DFT results

Calculations on an O atom (bonded to 1 In and 2 Ga; 3.22 Å from the defect) at an O vacancy holding two H (charge +2; as one H on metal and a hydroxyl; the missing O was bonded to 1 In and 2 Ga; nearest metals In at 2.0 Å, Ga at 2.2 Å, Ga at 2.2 Å, Ga at 3.2 Å and In at 3.3 Å) in a-InGaO (In:Ga = 1:1) with DFT-r2SCAN (remark: not checked against measurements; a learned potential made the glass; the structure isn't a minimum in HSE06; without the cell's charged background, about 0.2 eV higher per unit of positive charge; with the core hole its sign may differ) yield an initial-state O 1s binding-energy shift (relative to its element's mean in the defect-free film) of 0.13 eV and an initial-state O 1s binding-energy shift (relative to the same atom without the defect) of 0.16 eV.
Calculations on the gas-phase protolysis Mo(CH2CHCH2)Cp(CO)2 + N2H4 → Mo(NH2NH)Cp(CO)2 + CH3CHCH2 with r2SCAN-D4//ωB97X-D3(BJ) (remark: the same calculation in ωB97M-V missed its lab check on activation energies) yield an activation enthalpy at 298 K (from separated reactants, singlet path) of 78.6 kJ/mol.